First-principles data

- SnV2WO8 (Cmmm, #65): r2SCAN+U mean Bader basin volume (Sn) 10.1 Å³, mean Bader basin volume (V) 7.9 Å³, mean Bader basin volume (W) 8.5 Å³, mean Bader basin volume (O) 12.3 Å³